First-principles data

## Si self-diffusion along the Σ5 (310)[001] symmetric tilt grain boundary in diamond-cubic Si, charge 0
HSE06 results
remark: not checked against measurements
formation energy of the Si self-interstitial: 2.87 eV